First-principles data

Crystal	Space group	Method	Result
Hf3ZnN2	P6_3/mmc, hexagonal	r2SCAN	Zn 3d PDOS per atom integrated over occupied states 9.9; normalized first moment of the occupied Zn 3d projected density of states about E_F -7.04 eV; Hf 5d PDOS per atom integrated over occupied states 2.7; normalized first moment of the occupied Hf 5d projected density of states about E_F -3.34 eV; N 2p PDOS per atom integrated over occupied states 4.1; normalized first moment of the occupied N 2p projected density of states about E_F -5.78 eV
WTl3Br8	Cmc2_1, orthorhombic	r²SCAN+U+rVV10	Tl 6s PDOS per atom integrated over occupied states 1.9; centre of gravity of the occupied Tl 6s states with respect to the top of the valence band -4.05 eV; Tl 6p PDOS per atom integrated over occupied states 0.9; W 5d PDOS per atom integrated over occupied states 4.4; Br 4p PDOS per atom integrated over occupied states 5.3; centre of gravity of the occupied Br 4p states with respect to the top of the valence band -2.42 eV
Al8Ca3Ba	R3m, rhombohedral	r2SCAN	Ba 5p PDOS per atom integrated over occupied states 5.9; normalized first moment of the occupied Ba 5p projected density of states about E_F -13.41 eV; Al 3p PDOS per atom integrated over occupied states 2.5; normalized first moment of the occupied Al 3p projected density of states about E_F -2.68 eV
TlRhS2O8	C2/m, monoclinic	r2SCAN	Tl 6s PDOS per atom integrated over occupied states 2.0; centre of gravity of the occupied Tl 6s states with respect to the top of the valence band -2.82 eV; Tl 6p PDOS per atom integrated over occupied states 0.4; centre of gravity of the occupied Tl 6p states with respect to the top of the valence band -4.85 eV; Rh 4d PDOS per atom integrated over occupied states 7.3; centre of gravity of the occupied Rh 4d states with respect to the top of the valence band -2.19 eV
Ta6Mo5Pd	Immm	r2SCAN	Ta 5d PDOS per atom integrated over occupied states 3.8; normalized first moment of the occupied Ta 5d projected density of states about E_F -2.35 eV; Mo 4d PDOS per atom integrated over occupied states 5.4; normalized first moment of the occupied Mo 4d projected density of states about E_F -2.16 eV; Pd 4d PDOS per atom integrated over occupied states 9.0; normalized first moment of the occupied Pd 4d projected density of states about E_F -4.29 eV
AuPt3CaB	P6/mmm, hexagonal	r2SCAN	Pt 5d PDOS per atom integrated over occupied states 9.0; normalized first moment of the occupied Pt 5d projected density of states about E_F -3.71 eV; Au 5d PDOS per atom integrated over occupied states 9.7; normalized first moment of the occupied Au 5d projected density of states about E_F -4.39 eV; B 2p PDOS per atom integrated over occupied states 2.6; normalized first moment of the occupied B 2p projected density of states about E_F -5.49 eV
ZnHgTe2	Pmn2_1, orthorhombic	r²SCAN+rVV10	Te 5p PDOS per atom integrated over occupied states 4.9; centre of gravity of the occupied Te 5p states with respect to the top of the valence band -2.59 eV
RaHfAs2O8	C2/m, monoclinic	r2SCAN	Hf 5d PDOS per atom integrated over occupied states 1.7; centre of gravity of the occupied Hf 5d states with respect to the top of the valence band -3.31 eV; As 4s PDOS per atom integrated over occupied states 0.5; centre of gravity of the occupied As 4s states with respect to the top of the valence band -7.97 eV; As 4p PDOS per atom integrated over occupied states 1.2; centre of gravity of the occupied As 4p states with respect to the top of the valence band -4.31 eV